- PbWSe4 [P2/m]: rev-vdW-DF2 unit-cell parameter a 5.734 Å, b lattice parameter 3.531 Å, lattice parameter c 7.326 Å, mass per unit volume 7.954 g/cm³, nearest-neighbor distance averaged over all atoms 2.597 Å, lattice angle β of the conventional cell 95.65 deg
- ordered Zr0.5Ti0.5Cu [P4mm, No. 99], (001) biaxial strain, ε = -0.5%: PBEsol unit-cell parameter a 4.367 Å, lattice parameter c 9.691 Å, mass per unit volume 7.174 g/cm³, nearest-neighbor distance averaged over all atoms 2.663 Å, shortest center-to-vertex distance in the Cu coordination polyhedron 2.577 Å, first-shell Cu bond distance (max.) 3.286 Å